First-principles data

[HSE06] rhombohedral In2Ga3As3Sb2 (R3m): volume = 27.6 Å³/atom
[MS2] cubic V2MoCr (F-43m): density of states within about 0.2 eV of the Fermi level = 0.928 states/eV per atom, mean Fermi velocity = 4.672 10⁵ m/s
[MS-B86bl] cotunnite hafnium dioxide (Pnma), ε_biax = -1.2% in the (001) plane: theoretical band gap = 3.66 eV [expt.: unstrained HfO2 (phase not stated): band gap 5.8 eV (approximate value)]
[PBEsol] tetragonal Zr2TaRh (P4/mmm): lowest optical phonon at the zone centre (negative if imaginary) = 109.0 cm⁻¹
[LDA] hexagonal HfMoB4 (P6/mmm): formation energy = -0.72 eV/atom
[PBEsol] monoclinic PbCd3Se2Te2 (Cm): volume = 26.0 Å³/atom
[r2SCAN] VCuPd2 (F222): density of states within about 0.4 eV of the Fermi level = 0.650 states/eV per atom, spin polarisation near the Fermi level = 57.55 %, highest zone-centre vibration of the computed cell = 241.8 cm⁻¹, largest spin moment on one atom = 1.638 μB
[r2SCAN] orthorhombic Pd5Tl (Cmmm): density = 12.77 g/cm³, mean distance to the nearest neighbour = 2.779 Å, lattice constant a = 3.984 Å, lattice constant b = 11.82 Å, lattice constant c = 4.068 Å, mean distance from the Pd site to its 12 nearest neighbours = 2.824 Å
[r2SCAN] tetragonal FeRuSi2 (P4/mmm): transverse speed of sound in a polycrystal = 3.858 km/s, elastic Debye temperature = 570.4 K
[r2SCAN] rhombohedral ordered In0.75Ga0.25N (R3m) (remark: doubtful: the gap is so narrow that the bands may be crossed or inverted): theoretical smallest direct gap = 0.133 eV
[EV93] tetragonal Tl2TeS4 (I4/m): mean electronic relative permittivity = 8.565, long-wavelength refractive index (mean over directions) = 2.927
[PET-OMat-S (machine-learned potential)] BaAg2GeSSe3 (P1), -1% uniaxial strain along [100] (remark: without LO-TO splitting): highest zone-center phonon = 346 cm-1
[LDA] rhombohedral Ag2Ni3In (R-3m): density of states within about 0.2 eV of the Fermi level = 0.749 states/eV per atom
[rSCAN] orthorhombic Hf4CN (Cmmm): density of states within about 0.2 eV of the Fermi level = 0.413 states/eV per atom
[r2SCAN] rhombohedral CaCd2ZnSe4 (R3m), under an applied pressure of 2 GPa: theoretical smallest direct gap = 1.373 eV
[HSE06] monoclinic SrP (C2/m) (remark: doubtful): theoretical band gap = 0.35 eV
[r2SCAN] Zr2Al (I4/mcm), +3% uniaxial strain along [100]: density of states within about 0.2 eV of the Fermi level = 1.084 states/eV per atom, energy relative to the unstrained cell = 5.077 meV/atom, uniaxial stress, positive in tension = 2.743 GPa
[vdW-DF-cx] rhombohedral La6IrO12 (R-3), uniaxial [0001] strain of +2.4%: magnetic moment = 0.16 μB/atom
[HSE06] tetragonal LaTiPt2Zn (I-4m2), ε_biax = +2.25% in the (100) plane: theoretical band gap = 0.00 eV
[r2SCAN] Al3PAs2 (Imm2), at 2 GPa: lattice constant a = 3.936 Å, lattice constant b = 11.80 Å, lattice constant c = 5.560 Å, density = 3.366 g/cm³, mean distance to the nearest neighbour = 2.383 Å, shortest distance from Al to its first shell of neighbours = 2.355 Å
[rVV10] rhombohedral Sr2AsPS6 (R3): bulk modulus = 26 GPa
[optB86b-vdW] cubic Mn3Pt (Pm-3m): magnetic moment = 0.48 μB/atom
[AM05] cubic ZnPd2Cu (Fm-3m): volume = 13.3 Å³/atom
[HSE06+D3(BJ)] 1T-hafnium disulphide (P-3m1), under an applied pressure of 4 GPa: theoretical band gap = 1.36 eV [expt.: HfS2 (P-3m1): band gap 1.96 eV (n-type)]